Computed values

MgRhBi (space group Pnma) | r2SCAN+rVV10, with independent particles | extinction coefficient κ of the film at a wavelength of 193 nm 2.14 | n_film(193 nm) 1.59 | absorber thickness for OD = 3 at λ = 193 nm 50 nm
AcMn2O6 (space group P-31m) | r2SCAN, with independent particles | extinction coefficient κ of the film at a wavelength of 193 nm 1.20 | n_film(193 nm) 1.28
NbGdBa₂O₆ (space group I4/m) | r2SCAN with the gap of HSE06, with independent particles | extinction coefficient κ of the film at a wavelength of 193 nm 1.23 | n_film(193 nm) 2.42 | absorber thickness for OD = 3 at λ = 193 nm 84 nm
MgAuGa (space group P-62m) | r2SCAN, with independent particles | extinction coefficient κ of the film at a wavelength of 193 nm 1.73 | n_film(193 nm) 0.87
full-Heusler MnCo₂Ge | r2SCAN, with independent particles | extinction coefficient κ of the film at a wavelength of 193 nm 1.77 | n_film(193 nm) 1.93 | absorber thickness for OD = 3 at λ = 193 nm 60 nm
orthorhombic CoMnSi (space group Pnma) | r2SCAN, with independent particles | extinction coefficient κ of the film at a wavelength of 193 nm 1.84 | n_film(193 nm) 1.88 | absorber thickness for OD = 3 at λ = 193 nm 58 nm
Ti₅Te₄ (space group I4/m) | r2SCAN, with independent particles | extinction coefficient κ of the film at a wavelength of 193 nm 1.95 | n_film(193 nm) 2.05
SnGaSb (space group I4mm) | r2SCAN+rVV10, with independent particles | extinction coefficient κ of the film at a wavelength of 193 nm 2.24 | n_film(193 nm) 0.43 | absorber thickness for OD = 3 at λ = 193 nm 53 nm
Ba2NiGa (space group R3m) | r2SCAN+rVV10, with independent particles | extinction coefficient κ of the film at a wavelength of 193 nm 1.23 | n_film(193 nm) 1.23
spinel V₂AlO₄ (space group Fd3̄m) | r2SCAN, with independent particles | extinction coefficient κ of the film at a wavelength of 193 nm 0.30 | n_film(193 nm) 2.62
InPtTb (space group P6̄2m) | r2SCAN, with independent particles | extinction coefficient κ of the film at a wavelength of 193 nm 1.83 | n_film(193 nm) 1.27
Ag3Sn (space group I4/mmm) | r2SCAN, with independent particles | extinction coefficient κ of the film at a wavelength of 193 nm 1.50 | n_film(193 nm) 1.06